When a single vacancy next to a substitutional Mg dopant in cubic carbon (C) (Fd-3m, no. 227) (charge +1, spin 3/2, about C2h symmetry, nucleus: C with 3 C at 1.48 to 1.52 Å and 1 Mg at 2.10 Å, 2.79 Å from the atom with the most spin, mean of 4 alike) is calculated with r2SCAN on HSE06 geometries (remark: a state with opposed spins is lower; the ground state is unsure), the atomic spin population (Voronoi partitioning) is 0.298 electrons.
When an O atom (neighbours Zn at 1.96 Å (which has 4 O), Zn at 2.00 Å (4 O), In at 2.14 Å (5 O), In at 2.35 Å (6 O)) in amorphous phase of In-Ga-Zn-O with 5:1:6 cation stoichiometry (defect-free, quenched sample 5, 1 eV broadening, energy scale calibrated to ZnO's measured peak) is calculated with r2SCAN with a full core hole (remark: not checked against measurements; a learned potential made the glass), the O K-edge σ_abs at peak 1 of 2 is 0.97 Mb and the σ_abs at O K-edge peak 2 of 2 is 0.97 Mb.
We ran r²SCAN on the recoil ejection of Ti from the surface of initially bare TiN(100), then modified (N replaced by 3 Cl: 2.8 per nm²) (kick along the outward normal to the Ti atom, which has 1 Ti-N and 4 Ti-Cl bonds to the surface and lies 0.48 Å below the highest atom, 0.71 nm² cell at 0 K) (remark: not checked against measurements; the free atom's calculated spin isn't the real one's) and found that its unrelaxed binding energy of Ti (cost of removal as a neutral atom, all atoms fixed) is 9.83 eV.
We ran r2SCAN+rVV10 on the reaction Nb-O + H2S → Nb-SH + H-O of one molecule with one Nb-O bond in amorphous-phase Nb2O5 (at one 1.86 Å bond picked as typical, with the attacked Nb bonded to 6 O, and the leaving O to 2 Nb at an angle of 145° to the bond) (remark: a learned potential made the glass) and found that its calculated electronic gap of the cell at k = 0 before the gas molecule enters is 3.30 eV.
We ran r2SCAN+rVV10 on a Si atom (bonded to 4 H) of intact adsorbed SiH4 on fluorinated (001)-oriented m-HfO2 slab with 7.6 bridge-bonded F atoms per nm² (coverage 0.95 per nm²) (remark: one of several forms of this termination; the surface is metastable, as it has a lower form) and found that its shortest Si–H bond length is 1.47 angstrom, its Si-H bond length (max) is 1.50 angstrom and its Δz above the uppermost heavy atom of the adsorbate-free surface is 2.0 angstrom.
When Ru(acac)3 adsorbed on Ru(0001) precovered with 5.0 CH3 per nm² (1.59 nm² cell, acac: acetylacetonate) is calculated with rev-vdW-DF2, the C–H bond distance in the adsorbate is 1.16 angstrom.
When a Zn atom (bonded to 4 O at 1.93 to 2.08 Å) in amorphous oxide of In and Zn in the atomic ratio 1:1 (defect-free, quenched sample 5) is calculated with r2SCAN with semicore states (remark: such values missed their lab check; a learned potential made the glass), the ⁶⁷Zn quadrupole coupling constant (C_Q) is -17.5 MHz.
When calcium-doped wurtzite ZnO (25% of cation sites) ((0001) film at +2% biaxial strain, one quasi-random Zn36Ca12O48 cell) is calculated with r²SCAN (remark: not checked against measurements), the lattice constant a is 3.446 angstrom and the lattice parameter c is 5.080 angstrom.
We ran r2SCAN ΔSCF on r2SCAN+rVV10 geometries on an O atom (in C6H18N3O3Ti; bonded to H and O; donating an H bond to O) of the adsorbed product of the step O-Ti(NMe2)3* + O3 → O-Ti(NMe2)2(NMeCH2-OOOH)* (earlier: Ti(NMe2)4 binds at O-H and loses NMe2 as HNMe2) on hydroxylated anatase TiO2 (001) facet with 4.7 singly coordinated OH groups per nm² (coverage 0.78 per nm²) (remark: not checked against measurements; the real surface's full reconstruction is left out; the product may have lower forms; less sure, as electrons probably drifted into a level that the hole pulls down) and found that its O 1s binding energy shift relative to O bonded to O in gas-phase O3 is -2.74 eV and its screening contribution to the O 1s binding energy shift vs. O bonded to O in gaseous O3 is -1.99 eV.
We ran optB88-vdW//rev-vdW-DF2 on CH3CH(CH3)NCC* → CH3CH(CH3)N* + C2* on Co/Si-terminated CoSi2(110) (remark: the same calculation in rev-vdW-DF2 missed its lab check) and found that its reaction barrier measured from the adsorbed reactant is 0.61 eV.
We ran ωB97M-V/SMD//B3LYP-D4 on the Si-O hydrolysis step in acidic wet etching of SiO2 (modeled by the Si(OH)3-OSiH3 cluster) with aqueous H3O⁺ (4 further explicit waters, etchant at 1 mol/L, associative path) (remark: this method missed its lab check; probably too high, as the hydronium must stay beside the bond) and found that its complexation free energy at 25 °C (reactant complex minus separated reactants) is 26.9 kJ/mol, its Gibbs energy change from the separated reactants to the first intermediate (adduct) at 25 °C is 61.8 kJ/mol, its ΔG of the second intermediate vs. separated reactants (adduct, 25 °C) is 82.0 kJ/mol, its ΔG(separated reactants → TS3, 25 °C) for Si–O cleavage coupled with 2 H transfers is 83.1 kJ/mol and its relative free energy of the product complex (PC) at 25 °C, with the sum of the isolated reactants set to zero is 43.5 kJ/mol.
When Cr on Al's site in Ru2Al3 (I4/mmm) (the lowest of the inequivalent sites) is calculated with PBEsol on r2SCAN geometries (remark: not checked against measurements), the solution energy of Cr relative to bulk Cr and bulk Al is 1.69 eV.
When an O atom (neighbours Zn at 1.92 Å (which has 3 O), Zn at 1.98 Å (4 O), Zn at 1.99 Å (4 O), Zn at 2.04 Å (4 O)) in amorphous oxide of Ga and Zn in the atomic ratio 1:2 (defect-free, quenched sample 7, 1 eV broadening, energy scale calibrated to ZnO's measured peak) is calculated with r2SCAN with half a core hole (remark: not checked against measurements; a learned potential made the glass), the O K-edge σ_abs at peak 1 of 2 is 1.44 Mb and the σ_abs at O K-edge peak 2 of 2 is 0.66 Mb.
We ran PBEsol ΔSCF on r2SCAN+rVV10 geometries on an N atom (in C9H24N3Ti; bonded to 2 C and Ti, and to Ti of the surface) of reacted Ti(NEtMe)4 (split into C9H24N3Ti (on Si and Ti) and C3H8N (on Ti)) on bare C54-phase TiSi2(001) (coverage 0.64 per nm²) (remark: its lab check passed, but had no case like this; the thin slab distorts; the surface is metastable, as it has a lower form; other products may be lower) and found that its N 1s BE (vs. E_F, one-point calibration to experiment) is 398.45 eV.
When a neutral O atom on Sb's site in clean GaSb(110) (1.58 nm² cell) is calculated with HSE06-D3(BJ)//r2SCAN+rVV10 (remark: r2SCAN+rVV10 missed its lab check; includes a rearrangement of the surface; the dopant has lost some of that site's bonds), the surface segregation energy referenced to layer 6, negative if favored is -1.42 eV, the ΔE_seg from layer 6 to layer 2, negative when the atom prefers layer 2 is -0.73 eV, the 6th-to-3rd-layer segregation energy, negative when segregation is favoured is -0.05 eV and the ΔE(6→4), negative when favorable is -0.12 eV.
We ran rev-vdW-DF2 on substitutional H at a site 3.7 Å below the Rh(100) surface (H sits at the side of the vacancy, whose formation is included) (remark: this method missed its lab check on pure metals) and found that its E_f(H_Rh) with μ_H = ½ E(H2, g) and μ_Rh from bulk Rh is 1.87 eV.
When Os replacing Al in cubic purple plague (AuAl2) (Fm-3m, no. 225) is calculated with optB86b-vdW on r2SCAN geometries (remark: not checked against measurements), the solution energy of Os relative to bulk Os and bulk Al is 3.01 eV.
We ran rev-vdW-DF2 on iodine transfer to the surface (SiH2I2* → SiH2I* + I*) on Si-terminated TaSi2(10-12) with an initial Si adatom density of 11.8 nm⁻² (1.53 nm² cell) (remark: this method missed its lab check on clean surfaces' barriers; it binds differently on the clean surface) and found that its transition-state destabilisation relative to the clean surface, both energies referenced to the gas (positive = less stable) is 0.64 eV.
We ran binary-encounter-Bethe (BEB) theory on G0W0 levels//ωB97X-D3(BJ) on gaseous HCS (name: thioformyl radical) (remark: not checked against measurements) and found that its total ionization cross section at an incident electron energy of 70 eV is 6.04 Å², its total ionization cross section at an incident electron energy of 100 eV is 5.72 Å², its total ionization cross section at an incident electron energy of 200 eV is 4.35 Å², its total ionization cross section at an incident electron energy of 500 eV is 2.47 Å² and its total ionization cross section at an incident electron energy of 1000 eV is 1.47 Å².
We ran LAK on r2SCAN geometries on an O atom (neighbours Ga at 1.86 Å (which has 4 O), Ga at 1.86 Å (4 O), Ga at 2.08 Å (5 O), Zn at 2.38 Å (4 O); 3.11 Å from the defect) at an O vacancy holding one H (charge -1; as H on metal; the missing O was bonded to 1 In, 1 Ga and 1 Zn; nearest metals Zn at 2.2 Å, Ga at 2.2 Å, In at 2.5 Å, Ga at 2.8 Å and Zn at 3.1 Å) in amorphous phase of In-Ga-Zn-O with 1:4:1 cation stoichiometry (remark: such values missed their lab check; a learned potential made the glass; it may ionize in a larger cell; metals trap two of the electrons, and in HSE06 such forms are almost never as stable as charge +1) and found that its ¹⁷O QCC (C_Q) is -2.69 MHz and its asymmetry parameter of the nuclear quadrupole interaction is 0.71.
We ran r²SCAN on an O atom (bonded to 1 Ga and 3 Zn; to 1 Ga and 2 Zn without the defect; 3.11 Å from the defect) at an O vacancy holding one H (charge +1; as H on metal; the missing O was bonded to 1 In and 2 Zn; nearest metals Zn at 1.7 Å, Zn at 1.7 Å, Zn at 2.8 Å, In at 3.0 Å and In at 3.3 Å) in amorphous phase of In-Ga-Zn-O with 1:1:4 cation stoichiometry (remark: such values missed their lab check; a learned potential made the glass; includes a lasting rearrangement of the glass; the sign means little, as η is near 1) and found that its ¹⁷O QCC (C_Q) is 2.28 MHz and its asymmetry parameter of the nuclear quadrupole interaction is 0.98.
We ran r2SCAN+rVV10 on a slab model of the orthorhombic Pca21 ZrO2 (100) surface (free-standing, 6 cation layers) (polar axis c, 1×2 cell, bare, doped with 2 In for Zr and 1 O vacancy per 51 Å² cell, dopants in the outermost cation layer) (remark: not checked against measurements; the doped film is only metastable; the k-mesh can miss a band edge) and found that its ionization energy of the surface near the dopants is 7.57 eV, its energy from the valence band maximum to the vacuum level at the far face is 7.58 eV, its electron affinity of the surface near the dopants is 4.42 eV, its electron affinity E_ea of the film face away from the dopants is 4.43 eV and its calculated E_gap (counting any surface states) is 3.1 eV.
We ran rev-vdW-DF2 on a bilayer of GaSe-type GaInS2 (S-Ga-In-S from the bottom) on SnS2 in AbC AccA stacking (sites lettered from the bottom, anions in capitals, strained to a common lattice) (remark: not checked against measurements) and found that its d_int (distance between the layers' facing atomic planes) is 3.026 angstrom, its potential step ΔV (upper minus lower vacuum) is -277.3 mV, its interlayer shear mode of rigid layers is 17.0 cm^-1 and its rigid-layer compressional mode frequency is 30.6 cm^-1.
When the polar Pca2₁ phase of Hf0.5Zr0.5O2 with 6.25 cat.% La and 6.25 cat.% Ta ((001) film at +2% biaxial strain, one quasi-random Hf14Zr14La2Ta2O64 cell, uniform polarization reversal with oxygen crossing the cation planes, through Pbcm) is calculated with HSE06 on r2SCAN+rVV10 geometries (remark: not checked against measurements), the switching barrier E_b is 191.5 meV per formula unit.